Calculated properties

Within DFT (r2SCAN), Cs2KMn(CN)6 (space group P21/c, no. 14) is found to have an rms vibrational amplitude of N in the a direction at 298 K of 0.237 Å, a u_rms(N) along b at 298 K of 0.227 Å and a N c-axis RMS displacement at 298 K of 0.251 Å.
Y6Mg23Ga (space group Fm-3m, no. 225) was studied in DFT (r2SCAN), where its Fermi-surface rms of the electron group velocity equals 0.36 ×10⁶ m/s, its density of states at the Fermi level for both spins equals 0.45 per eV per atom, its electron-phonon coupling strength equals 0.25, its transport EPC parameter equals 0.26, its phonon energy at 50% of the integrated transport EPC strength λtr equals 16 meV and its phonon energy at 50% accumulation of the 77 K electrical resistivity equals 11 meV.
Within DFT (r2SCAN), Nd(OH)2Cl (neodymium dihydroxychloride) (space group P21/m, no. 11) is found to have a cv at 298 K of 0.481 kJ/(kg K).
Within r²SCAN+rVV10, AgHgCl4 (space group P21/c) (at 300 K) is found to have a median mean free path of heat carriers of 6.5 nm, a v_median of heat-carrying phonons of 1.4 km s⁻¹ and a thermal-conductivity-weighted median phonon lifetime of 4.3 ps.